compound; method; shortest adsorbate-to-substrate Zr–Al bond distance [angstrom]; shortest adsorbate-to-substrate Cl–Al bond distance [angstrom]; shortest adsorbate-to-substrate H–Al bond distance [angstrom]; maximum Zr-C bond length within the adsorbate [angstrom]; maximum C–C bond distance in the adsorbate [angstrom]; maximum Zr-Cl bond length within the adsorbate [angstrom]
ZrHCpCl2 adsorbed on Al-terminated D023-ZrAl3(110); rev-vdW-DF2; 2.91; 2.31; 1.69; 2.53; 1.43; 2.71